At the r2SCAN+D3(BJ) level, monoclinic indium(II) selenide shows a mean layer spacing of 4.467 angstrom.